1. CsCu2Cl2I (space group P2_1/m), (100) facet, 7.1 Å thick film: HSE12s electron affinity 1.85 eV
2. Rb5Au3O2 (space group Pbam), (100) facet, 7.3 Å thick film: r2SCAN meta-GGA electron affinity 1.61 eV
3. K2NiF4-type Ca2SiO4, (100) facet, 8.9 Å thick film: HSEsol electron affinity 1.25 eV
4. AlCl3 (space group R-3), sheet, 3 layers: optB88-vdW electron affinity 2.64 eV
5. BiBr3 (space group P21/c), sheet, 1 layer: rev-vdW-DF2 electron affinity 4.41 eV
6. HfZrS4, neutral Hf vacancy in a sheet, 24-atom cell: r2SCAN+D3(BJ)-ATM electron affinity 5.12 eV
7. Mg2RuH6 (space group Fm-3m), (111) surface, 15.2 Å film: vdW-DF-C09 electron affinity 2.24 eV
8. In4GaP4As (space group Imm2), (100) facet, 8.2 Å thick film: GGA-PBEsol electron affinity 4.01 eV
9. CsCaBr3 (space group Cmcm), (100) surface, 8.6 Å film: HISS electron affinity 2.06 eV
10. Ba2Nb2O7 (space group C2/m), (110) facet, 18.6 Å thick film: r2SCAN+rVV10 electron affinity 1.80 eV
11. CuC4N2H4Cl2, isolated sheet: r2SCAN meta-GGA electron affinity 4.63 eV
12. MnAs2F12, neutral F vacancy (site 2 of 6) in a sheet, 45-atom supercell: r2SCAN meta-GGA (remark: doubtful) electron affinity 7.95 eV
13. MgLa2O4 (space group Cmce), (110) surface, 5.0 Å film: LAK electron affinity 1.41 eV
14. CaAgAsO4 (space group I-4), (100) facet, 5.6 Å thick film: GGA-PBEsol electron affinity 3.73 eV
15. SrSiAs2 (space group I-42d), (110) facet, 7.5 Å thick film: PBEsol+D3(BJ) electron affinity 2.80 eV
16. TlIn4I5 (space group Immm), (100) facet, 4.8 Å thick film: HSE03 electron affinity 2.41 eV
17. HgZn2Se2Te (space group P3m1), (11-20) facet, 6.3 Å thick film: r2SCAN meta-GGA electron affinity 4.02 eV
18. BaSeS (space group Cmcm), isolated sheet, 1 ML: r2SCAN+D3(BJ) electron affinity 3.18 eV
19. KClF2 (space group R-3m), (11-20) facet, 10.8 Å thick film: r2SCAN+D3(BJ)-ATM electron affinity 3.04 eV
20. In2O3 (space group C2/m), (001) facet, 19.8 Å thick film: GGA-PBEsol electron affinity 5.79 eV; vs measured: In2O3 (Ia-3): electron affinity = 4.5 eV
21. MgHgZnTe3 (space group Cm), (010) facet, 8.9 Å thick film: PBEsol+D3 electron affinity 3.81 eV
22. TlCu3S2 (space group C2/m), (100) facet, 13.3 Å thick film: r2SCAN meta-GGA electron affinity 3.61 eV
23. Bi2AsS2 (space group C2/m), (010) facet, 6.1 Å thick film: r2SCAN meta-GGA electron affinity 4.48 eV
24. BaTiF6, (11-20) film, about 7 Å thick, with Br for the outermost F: DFT-LDA electron affinity 5.42 eV